Calculated properties

PBE predicts that Cd2SeTe (P3m1) has a cell length a of 4.535 angstrom, a lattice parameter c of 14.81 angstrom, a ρ of 5.430 g/cm^3, an average nearest-neighbor distance ⟨d_NN⟩ of 2.747 angstrom and a minimum distance from Cd to any other atom of 2.687 angstrom.
PBE predicts that a two-dimensional structure of ordered W₀.₅Mo₀.₅O₃ has a cell length a of 3.724 angstrom, a unit-cell edge length b of 3.852 angstrom, an average nearest-neighbor distance ⟨d_NN⟩ of 1.786 angstrom and a vertical distance between the top and bottom atoms of 6.439 angstrom.
PBEsol predicts that ordered GaAs₀.₄Sb₀.₆ (#160) (+2% biaxial strain in the (0001) plane) has a cell length a of 4.287 angstrom, a lattice parameter c of 50.85 angstrom, a ρ of 5.316 g/cm^3, an average nearest-neighbor distance ⟨d_NN⟩ of 2.558 angstrom, a minimum first-shell coordination distance d_min of Sb of 2.632 angstrom and a longest Sb bond length in the first coordination shell of 2.657 angstrom.
r2SCAN predicts that Ti₃NbO₈ (#10) (+1% biaxial strain in the (010) plane) has a cell length a of 4.712 angstrom, a unit-cell edge length b of 2.955 angstrom, a lattice parameter c of 9.430 angstrom, a ρ of 4.610 g/cm^3, an average nearest-neighbor distance ⟨d_NN⟩ of 1.976 angstrom and a minimum first-shell coordination distance d_min of O of 1.939 angstrom.
PBEsol predicts that Ru₂SrPbO₆ (#225) (at 6 GPa) has a cell length a of 7.773 angstrom, a ρ of 8.387 g/cm^3, an average nearest-neighbor distance ⟨d_NN⟩ of 2.104 angstrom, a minimum first-shell coordination distance d_min of Pb of 2.748 angstrom, a longest Pb bond length in the first coordination shell of 2.748 angstrom and a volumetric strain of -2.858 %.
r2SCAN predicts that Bi₂Mg₂Ca (#164) (+1.5% uniaxial strain along [0001]) has a cell length a of 4.734 angstrom, a lattice parameter c of 7.822 angstrom, a ρ of 5.543 g/cm^3, an average nearest-neighbor distance ⟨d_NN⟩ of 2.997 angstrom, a minimum first-shell coordination distance d_min of Ca of 3.334 angstrom and a longest Ca bond length in the first coordination shell of 3.334 angstrom. When unstrained Bi2Mg2Ca (Al2CaSi2 type, P-3m1) is measured, a = 4.73, c = 7.68 Å (X-ray diffraction) and the density is 5.8 g/cm³ (direct density measurement).
PBE gives NiBaOSe (#63) (-1% uniaxial strain along [100]) a cell length a of 4.064 angstrom, a unit-cell edge length b of 12.92 angstrom, a lattice parameter c of 6.228 angstrom, a ρ of 5.911 g/cm^3, an average nearest-neighbor distance ⟨d_NN⟩ of 2.281 angstrom and a minimum first-shell coordination distance d_min of Se of 2.342 angstrom.
PBE predicts that AgLiB₂C₂ (#164) has a cell length a of 2.783 angstrom, a lattice parameter c of 7.925 angstrom, a ρ of 5.011 g/cm^3 and an average nearest-neighbor distance ⟨d_NN⟩ of 1.917 angstrom.